DFT results

RPBE ΔSCF on r²SCAN+rVV10 geometries run on pristine W(110), surface W atom (bonded to H and 10 W, and to N of the adsorbate; 0.1 Å above the adsorbate-free surface's top heavy atom) beside the adsorbed product of the step aniline → NHPh* + H* (aniline dissociates at a bond to H), surface concentration Γ = 0.88 nm⁻² (remark: its lab check passed, but had no case like this; the product may have lower forms) finished: core-level W 4f7/2 binding energy (from the Fermi level, calibrated to one measured line) = 31.40 eV, core-level W 4f7/2 binding-energy shift (relative to the substrate's own line) = 0.01 eV